DFT results

Ag2HgSnS3Te(010) slab (Cm), 12.3 Å thick layer / BEEF-vdW / EA 5.25 eV
Cu2CdGeS3Te(010) slab (Cm), 4.0 Å thick layer / HSE / EA 3.86 eV